First-principles data

With TASK, we obtain for interstitial hydrogen near the interface between nitrided SiO2 and 4H-SiC(11-20) (on the a-SiO2 side, 2.3 Å from interface 1, bonds: 1 N at charge +1, 1 Si at charge -1) (remark: one site in one model; a metastable level in HSE06; its depth differs with its charge; the same calculation in HSE06 missed its lab check) an ε(0/-1) − E_VBM, 4H-SiC of 1.01 eV.